Calculated properties

| Crystal | Symmetry | System | Theory | Remark | Result |
|---|---|---|---|---|---|
| Tl2PdCl3Br | Amm2 | Cd substituting for Tl, 1 in 8 | DFT-PBEsol | - | energy of substitution 1.0 eV |
| V₃AsN(110) slab | No. 63 | 11.7 Å film | r2SCAN+D3(BJ)-ATM | doubtful: the cells may differ in a second way, such as a distortion that only some of them made, so their differences needn't come from the stated change | density of states within about 0.2 eV of the Fermi energy 0.657 states/eV per atom |
| Sc₅Pd₄Si₆ | No. 71 | point defect Ag_{Pd}, 12.5% Ag | DFT-PBEsol | doubtful: the average over energy may be far from the value at the Fermi level itself, and can even change the other way | density of states within about 0.4 eV of the Fermi energy 0.335 states/eV per atom |
| ZrMoSeTe3 | P3m1 | neutral Mo-on-Zr antisite, 24-atom cell | DFT-r2SCAN | - | density of states within about 0.4 eV of the Fermi energy 0.401 states/eV per atom |
| MnPd12Au3 | P4/mmm | neutral Au vacancy (site 2 of 2), 32-atom cell | DFT-r2SCAN | - | average outward movement of the atoms coordinating the defect site -0.051 Å; greatest distance moved by any host atom 0.083 Å |
| MgZrGa₂ | No. 123 | point defect Zr_{Mg} (q = 0), 32-atom cell, from the pure elements | DFT-r2SCAN | - | formation enthalpy 0.2 eV |
| Sc6IrTeSe | P-62c | - | rVV10 | doubtful: it includes the strain energy of another functional's geometry | mixing enthalpy with respect to P-62m Sc₆IrTe₂ and P-62m Sc₆IrSe₂ 9.524 meV per atom |
| KC2N2I | C2/m | neutral N vacancy, 24-atom cell | DD-RSH-CAM | - | calculated gap between the highest occupied and lowest unoccupied levels 4.217 eV; net magnetic moment of the simulation cell (spin only) 1 μ_B; largest local spin magnetic moment μ_spin 0.637 μ_B |
| Co₆Ga₅Ge(010) slab | No. 65 | 6.0 Å film | PBEsol+DMFT | - | largest paramagnetic-state d-shell local moment at long times 0.303 μ_B; maximum equal-time d-shell moment 1.425 μ_B; quasiparticle mass enhancement factor m*/mb 1.593 |
| orthorhombic LaTaO₄ | - | point defect Y_{Ta}, 1 in 4 | HISS | - | calculated maximum gap around the Fermi energy 5.945 eV; calculated gap between the highest occupied and lowest unoccupied levels 5.945 eV |
| K₃NaCu₂As₂ | No. 6 | - | DFT-r2SCAN | - | lattice constant a 6.048 Å; unit-cell parameter b 5.634 Å; c-axis length 6.353 Å |
| SrMgGa4 | P6/mmm | (11-20) surface, 9.1 Å film | DFT-r2SCAN | doubtful | WF 3.7 eV |
| TiSnTaS₆ | No. 8 | ultrathin sheet, 2 layers | r2SCAN+rVV10+SOC | - | cleaving energy 0.3 J/m2 |
| Ga6P5Sb | P3m1 | neutral Ga vacancy (site 5 of 6), 48-atom cell, from the pure elements | DFT-PBEsol | doubtful | formation enthalpy 3.1 eV |
| RhZn2Ga | P4/mmm | neutral Rh-on-Zn antisite, 32-atom cell, from the pure elements | DFT-PBEsol | - | formation enthalpy -1.2 eV |
| InAl4AsSb4 | R3m | (11-20) surface, 4.3 Å film | HISS | doubtful: it includes the strain energy of another functional's geometry | E_surf 0.5 J/m2 |
| Cs₅AuO₂Se | No. 123 | point defect Se_{Au} (q = 0), 36-atom cell, from the pure elements | PET-OMat-S (machine-learned potential) | - | formation enthalpy 0.0 eV |
| Ti₄AgZn(110) slab | No. 123 | 6.2 Å film | DFT-HSE06 | - | calculated electronic band gap 0.0 eV |
| MgCdSSe | Pmn21 | (100) surface, 8.3 Å film | r2SCAN+rVV10 | doubtful: it includes the strain energy of another functional's geometry | E_surf 0.5 J/m2 |
| Ti₃Ni₄Bi₄ | No. 121 | - | DFT-HSE06 | - | calculated electronic band gap 0.7 eV |
| SrMgZn₂Ge₂ | No. 164 | point defect Mg_{Ge} (q = 0), 24-atom cell, from the pure elements | DFT-HSE06 | doubtful: it includes the strain energy of another functional's geometry | formation enthalpy 1.7 eV |
| Ni₇GaP₂ | No. 139 | - | DFT-PBEsol | - | B0 209 GPa |
| MgRh₄Se₈(001) slab | No. 216 | 5.2 Å film | r2SCAN+SOC | - | WF 5.1 eV |
| Rb₂Cs₂Au₈As₃P | No. 21 | - | PET-OMAD-S (machine-learned potential) | doubtful: it relaxed to a cell whose proportions differ from the given one's by over 8% | volume per atom 32 Å^3/atom |